Simulation summary

When carbon substituting for silicon complexed with magnesium substituting for silicon in β-Si3N4 (charge -1, spin 1/2, about C1 symmetry, nucleus: Si with 4 N at 1.68 to 1.75 Å, 3.24 Å from the atom with the most spin) is calculated with DD-PBE0 on HSE06 geometries, the atomic spin population (Voronoi partitioning) is 0.004 electrons.
When calcium substituting for hafnium complexed with titanium substituting for hafnium in baddeleyite-type HfO2 (charge -1, spin 1/2, about C1 symmetry, nucleus: Hf with 7 O at 1.98 to 2.30 Å, 2.18 Å from the atom with the most spin) is calculated with r2SCAN on HSE06 geometries (remark: this charge is never the stable one), the atomic spin population (Voronoi partitioning) is -0.013 electrons.
We ran DD-PBE0 on HSE06 geometries on chlorine substituting for oxygen complexed with silicon substituting for zirconium in baddeleyite (ZrO2) (charge 0, spin 1/2, on the O site with 3 Zr at a mean 2.09 Å, about C1 symmetry, nucleus: Zr with 7 O at 2.05 to 2.31 Å, 3.3 Å from the atom with the most spin) (remark: this charge is never the stable one) and found that its atomic spin population (Voronoi partitioning) is 0.043 electrons.
When palladium substituting for gallium in gallium phosphide GaP (charge 0, spin 3/2, about Td symmetry, nucleus: P with 4 Ga at 2.36 to 2.37 Å, 5.94 Å from the atom with the most spin, mean of 12 alike) is calculated with HSE (remark: the ground state is unsure), the atomic spin population (Voronoi partitioning) is 0.030 electrons, the integrated s spin density inside the atomic PAW sphere is 0.003 electrons and the integrated p spin density inside the atomic PAW sphere is 0.018 electrons.
We ran PBEsol on HSE06 geometries on a gallium-on-arsenic antisite defect complexed with sulfur substituting for arsenic in gallium arsenide GaAs (charge +1, spin 1, about Cs symmetry, nucleus: Ga with 3 As at 2.44 to 2.47 Å and 1 Ga at 2.52 Å, 2.52 Å from the atom with the most spin) (remark: the ground state is unsure) and found that its atomic spin population (Voronoi partitioning) is 0.125 electrons.
We ran r2SCAN on HSE06 geometries on arsenic substituting for silicon complexed with chlorine substituting for carbon in 4H-SiC (4H polytype, charge +1, spin 1/2, on the hexagonal site of C and the hexagonal site of Si, about Cs symmetry, nucleus: C with 4 Si at 1.88 to 1.89 Å, 4.4 Å from the atom with the most spin) and found that its atomic spin population (Voronoi partitioning) is 0.015 electrons.
We ran PBEsol on HSE06 geometries on manganese substituting for gallium complexed with phosphorus substituting for nitrogen in gallium nitride GaN (charge +2, spin 1, about C3v symmetry, nucleus: P with 1 Mn at 2.16 Å and 3 Ga at 2.27 Å, part of the defect, 2.16 Å from the atom with the most spin) and found that its atomic spin population (Voronoi partitioning) is -0.008 electrons.
When fluorine substituting for oxygen complexed with nitrogen substituting for oxygen in zircon-type HfSiO4 (charge +1, spin 1/2, about Cs symmetry, nucleus: Hf with 6 O at 2.05 to 2.24 Å, 1 N at 2.19 Å and 1 F at 2.61 Å, 2.19 Å from the atom with the most spin) is calculated with HSE, the atomic spin population (Voronoi partitioning) is -0.004 electrons, the integrated s spin density inside the atomic PAW sphere is -0.001 electrons, the integrated p spin density inside the atomic PAW sphere is -0.001 electrons and the integrated d spin density inside the atomic PAW sphere is -0.005 electrons.
We ran r2SCAN on HSE06 geometries on carbon substituting for nitrogen complexed with magnesium substituting for boron in BN (F-43m, no. 216) (charge -1, spin 1/2, about C3v symmetry, nucleus: C with 3 B at 1.54 Å and 1 Mg at 1.88 Å, part of the defect and with the most spin) and found that its atomic spin population (Voronoi partitioning) is 0.639 electrons.
When osmium substituting for aluminum in aluminum nitride AlN (charge +2, spin 1/2, about Cs symmetry, nucleus: Os with 4 N at 1.87 to 2.01 Å, part of the defect and with the most spin) is calculated with HSE, the atomic spin population (Voronoi partitioning) is 0.660 electrons, the integrated s spin density inside the atomic PAW sphere is 0.041 electrons, the integrated p spin density inside the atomic PAW sphere is 0.003 electrons, the integrated d spin density inside the atomic PAW sphere is 0.654 electrons and the N_f↑ − N_f↓ in the atom's PAW sphere is -0.004 electrons.
We ran HSE on manganese substituting for indium in indium phosphide InP (charge -1, spin 5/2, about Td symmetry, nucleus: In with 4 P at 2.55 to 2.56 Å, 8.35 Å from the atom with the most spin, mean of 12 alike) and found that its atomic spin population (Voronoi partitioning) is 0.001 electrons.
We ran r2SCAN on HSE06 geometries on a lithium substitutional in cubic diamond (C) (charge 0, spin 3/2, about C3v symmetry, nucleus: C with 4 C at 1.53 to 1.55 Å, 4.52 Å from the atom with the most spin, mean of 6 alike) and found that its atomic spin population (Voronoi partitioning) is 0.038 electrons.
When mercury substituting for silicon in α-quartz SiO2 (charge -1, spin 1/2, about C2 symmetry, nucleus: Si with 4 O at 1.58 to 1.64 Å, 3.38 Å from the atom with the most spin, mean of 2 alike) is calculated with HSE, the atomic spin population (Voronoi partitioning) is 0.002 electrons, the integrated s spin density inside the atomic PAW sphere is -0.001 electrons and the integrated d spin density inside the atomic PAW sphere is 0.003 electrons.
We ran PBEsol on HSE06 geometries on molybdenum substituting for aluminum in alpha-Al2O3 (charge -1, spin 1, about C3 symmetry, nucleus: Mo with 6 O at 2.10 to 2.12 Å, part of the defect and with the most spin) and found that its atomic spin population (Voronoi partitioning) is 1.532 electrons.
We ran DD-PBE0 on HSE06 geometries on Y on La's site next to a vacancy of O in hexagonal La2O3 (P-3m1) (charge -1, spin 1/2, on the O site with 6 La at a mean 2.73 Å, about C1 symmetry, nucleus: La with 7 O at 2.31 to 2.76 Å, 3.96 Å from the atom with the most spin) (remark: this charge is never the stable one; the defect's images may have set the spin's place) and found that its atomic spin population (Voronoi partitioning) is 0.005 electrons.
We ran DD-PBE0 on HSE06 geometries on aluminum substituting for zirconium complexed with tungsten substituting for hafnium in hafnium zirconium oxide HfZrO4 (Pc, no. 7) (polar orthorhombic phase, Hf and Zr in alternate (001) planes, charge -2, spin 3/2, about C1 symmetry, nucleus: W with 6 O at 2.08 to 2.24 Å, part of the defect and with the most spin) and found that its atomic spin population (Voronoi partitioning) is 2.183 electrons.
When cobalt substituting for silicon in zinc blende SiGe (an ordered alloy, charge -1, spin 1, about Cs symmetry, nucleus: Ge with 1 Co at 2.36 Å and 3 Si at 2.39 to 2.40 Å, 2.36 Å from the atom with the most spin) is calculated with r2SCAN on HSE06 geometries, the atomic spin population (Voronoi partitioning) is 0.069 electrons.
When indium substituting for tin in tetragonal rutile SnO2 (charge 0, spin 1/2, about Cs symmetry, nucleus: Sn with 6 O at 2.04 to 2.08 Å, 4.89 Å from the atom with the most spin, mean of 2 alike) is calculated with HSE, the atomic spin population (Voronoi partitioning) is 0.000 electrons.
When a platinum substitutional complexed with an antimony substitutional in Si (charge 0, spin 1/2, about Cs symmetry, nucleus: Si with 4 Si at 2.35 to 2.37 Å, 3.85 Å from the atom with the most spin, mean of 2 alike) is calculated with PBEsol on HSE06 geometries, the atomic spin population (Voronoi partitioning) is 0.038 electrons.
We ran PBEsol on HSE06 geometries on nitrogen substituting for oxygen complexed with silicon substituting for germanium in argutite (GeO2) (charge 0, spin 1/2, about C2v symmetry, nucleus: Si with 5 O at 1.80 to 1.81 Å and 1 N at 1.89 Å, part of the defect, 1.89 Å from the atom with the most spin) and found that its atomic spin population (Voronoi partitioning) is -0.007 electrons.
We ran DD-PBE0 on HSE06 geometries on nitrogen substituting for oxygen complexed with zinc substituting for indium in bixbyite In2O3 (Ia-3, no. 206) (charge -1, spin 1/2, on the In site with 6 O at a mean 2.19 Å, about C1 symmetry, nucleus: In with 1 N at 2.16 Å and 5 O at 2.18 to 2.24 Å, 2.16 Å from the atom with the most spin) and found that its atomic spin population (Voronoi partitioning) is -0.004 electrons.
When chromium substituting for titanium in anatase TiO2 (I4_1/amd, no. 141) (charge +1, spin 1/2, about Cs symmetry, nucleus: Ti with 6 O at 1.87 to 2.02 Å, 3.0 Å from the atom with the most spin, mean of 2 alike) is calculated with HSE, the atomic spin population (Voronoi partitioning) is 0.007 electrons, the integrated s spin density inside the atomic PAW sphere is 0.002 electrons, the integrated p spin density inside the atomic PAW sphere is 0.002 electrons and the integrated d spin density inside the atomic PAW sphere is 0.005 electrons.
We ran HSE on manganese substituting for silicon in Si2N2O (Cmc2_1, no. 36) (charge +1, spin 1, about C1 symmetry, nucleus: Si with 1 O at 1.61 Å and 3 N at 1.71 to 1.76 Å, 3.12 Å from the atom with the most spin) and found that its atomic spin population (Voronoi partitioning) is 0.009 electrons, its integrated s spin density inside the atomic PAW sphere is 0.002 electrons, its integrated p spin density inside the atomic PAW sphere is 0.004 electrons and its integrated d spin density inside the atomic PAW sphere is 0.002 electrons.
We ran r2SCAN on HSE06 geometries on a manganese substitutional in Ge (at the measured lattice, charge -1, spin 2, about Cs symmetry, nucleus: Mn with 4 Ge at 2.46 to 2.50 Å, part of the defect and with the most spin) and found that its atomic spin population (Voronoi partitioning) is 4.253 electrons.